Computed values

We ran DFT (r2SCAN) on rhombohedral NdZnPO (space group R-3m, rhombohedral) (temperature: 600, doping: 20) and found that its ratio of best-axis to polycrystalline power factor (p-type) is 1.49.